DFT results

We ran BEEF-vdW on a Li-on-Ni substitution (LiNi) (site 3 of 4) in Ti2Co3Ni4Al5 (No. 99) (25% Li) and found that its DOS within ~0.4 eV of E_F is 0.699 states/eV per atom, its spin polarisation of the electronic states near the Fermi level is 4.42 %, its net spin magnetisation per cell is 0.621 Bohr magnetons and its maximum local spin moment is 0.393 Bohr magnetons.
When Ca2TeF2 (No. 69) is calculated with HSE, the volume is 19.7 A^3/atom.
When an As-on-Sb substitution (AsSb) in TiPd2Sb (No. 123) (1 in 8) is calculated with GGA-PBEsol, the energy of substitution is -0.03 eV.
We ran vdW-DF-cx on InBi2Te4 (R-3m) (remark: doubtful: it includes the strain energy of another functional's geometry) and found that its enthalpy of formation is -0.24 eV/atom.